formula; symmetry; system; method; remark; result
diamond cubic Si; Fd-3m; In on Si's site next to In on Si's site, charge -1, spin 1/2, about D3d symmetry, nucleus: In with 3 Si at 2.51 Å and 1 In at 2.78 Å, part of the defect and with the most spin, mean of 2 alike; DD-PBE0 on HSE06 geometries; -; net spin on the atom (in its Voronoi cell) 0.236 electrons
4H-SiC; P6₃mc; defect pair of oxygen incorporated on the carbon sublattice and an interstitial oxygen atom (O_C–Oᵢ), 4H polytype, charge +1, spin 1/2, on the hexagonal site of C, about Cs symmetry, nucleus: Si with 4 C at 1.87 to 1.89 Å, 2.98 Å from the atom with the most spin; HSE06 hybrid DFT; this charge is never the stable one; "net spin on the atom (in its Voronoi cell) 0.030 electrons; net s spin on the atom (in its PAW sphere) 0.003 electrons; net p spin on the atom (in its PAW sphere) 0.006 electrons; net d spin on the atom (in its PAW sphere) 0.006 electrons"